Formula, Space group, Theory, Remark, Energy of mixing from PbO2 and GeO2 in the Pa-3 structure [meV/atom]
Pb3GeO8, R-3, DFT (PBEsol), doubtful: the cell and its end members may not have kept one structure, 9.086